Calculated properties

At the HISS level, an interstitial N2 molecule in amorphous In-Ga-Zn oxide (In:Ga:Zn = 2:1:3) (at a site beside a void where it rests at charge 0 as an N2 molecule, with N bonded to Zn at 2.48 Å, and N bonded to Zn at 2.41 Å, Fermi level at the conduction band minimum, against N2 gas) (remark: a learned potential made the glass; not checked against measurements; without dispersion; one site in one model) shows a formation energy (charge 0) of 1.35 eV.
According to r2SCAN, O interstitial in amorphous In-Ga-Zn-O (In:Ga:Zn = 5:1:6) (at a site where it rests at charge 0 as a peroxide ion, with O bonded to Ga at 1.88 Å, Zn at 1.98 Å, and O bonded to Zn at 1.98 Å, Zn at 2.01 Å, Fermi level at the conduction band minimum, against ½O2) (remark: a learned potential made the glass; not checked against measurements, and a related check on crystals missed; a single hole may be bound too weakly; one site in one model; includes a lasting rearrangement of the glass) has a formation energy (charge -1) of 0.11 eV.
At the rev-vdW-DF2 level, adsorbed Rh(C2H4)F5 on Rh(111) (remark: this method missed its lab check; some starts fell apart, so it may be short-lived) shows a formation energy (against Rh(s), CH4(g), HF(g) and H2(g)) of 3.45 eV.
At the optB88-vdW//rev-vdW-DF2 level, adsorbed CH3NHC on Ru(10-11) (remark: the same calculation in rev-vdW-DF2 missed its lab check) shows a formation energy (against CH4(g), NH3(g) and H2(g)) of 1.03 eV.